## free-standing brookite TiO₂ nanosheet with (001) faces and 6 cation layers, indexed on a 9.2 × 5.4 × 5.1 Å cell, with 2 NH3 taken up on each face per 50 Å² cell
LDA on r2SCAN+rVV10 geometries results
remark: not checked against measurements; sensitive to the arrangement of H
magnitude of the difference between its faces' vacuum levels: 0.01 eV

## β-LiPb [Pm-3m], (111) top surface, current in that plane and perpendicular to [10-1], single crystal with fully diffuse surfaces
PBEsol + a Boltzmann size-effect model results
remark: not checked against measurements; its bulk resistivity comes from a calculation that missed its lab check; the phonons aren't converged; the lattice has imaginary phonons at 295 K in one or more functionals
thin-film resistivity at 295 K (5 nm thick): 25.7 μΩ cm
thin-film resistivity at 295 K (10 nm thick): 18.6 μΩ cm
thin-film resistivity at 295 K (20 nm thick): 15.3 μΩ cm

## H₂S on fluorinated rutile SnO₂(110) (4.7 terminal F and 4.7 bridging F per nm²), coverage 0.78 per nm², intact
RPBE-D3//r2SCAN+rVV10 results
remark: not checked against measurements; depends on the slab's thickness
adsorption energy (negative if bound): -0.51 eV

## gas-phase dissociative electron attachment e⁻ + SiH2(NEt2) → SiH2 + NEt2⁻
r2SCAN-D4//ωB97X-D3(BJ) results
remark: not checked against measurements
thermochemical threshold energy at 0 K: 2.44 eV

## SiHCl₃ on Mo(321)
RPBE//rev-vdW-DF2 results
remark: the same calculation in rev-vdW-DF2 missed its lab check; some starts fell apart, so it may be short-lived
adsorption energy (negative if bound): 0.07 eV
formation energy (against HCl(g), SiH4(g) and H2(g)): -2.07 eV

## cubic NiAl [Pm3̄m], (2 1̄ 1)-oriented surface, unreconstructed, vicinal to Al-ended (100), third lowest-energy edge termination in PBEsol at midway chemical potentials, whose least coordinated atom is Al with 4 neighbours, with 1 more Al atom per period than the crystal and its terraces would have
RPBE on rescaled PBEsol geometries results
remark: not checked against measurements
surface energy (chemical potentials midway between the pure elements' limits): 2.51 J/m²

## the gas-phase reaction WCl5 + SiH3OSiOSiH3 → W(SiCl(OSiH3)2)Cl4, second reactant: a molecular model of a twofold Si, which is a silylene; surface modeled: silica
ωB97X-D3(BJ) results
remark: the new group bends back onto the metal, which a surface may not allow; the bond is only partly broken in the product
Hirshfeld charge on the W in the product: 0.36 e
Hirshfeld charge on the Si at the reaction site in the product: 0.42 e

## loss of one Cl atom from adsorbed SiH₃Cl to the Cu(111) surface, leaving SiH₃* and Cl*
optB88-vdW//rev-vdW-DF2 results
remark: the same calculation in rev-vdW-DF2 missed its lab check
activation barrier from the adsorbed reactant: 0.32 eV
energy of the transition state relative to the gas-phase reactant: 0.05 eV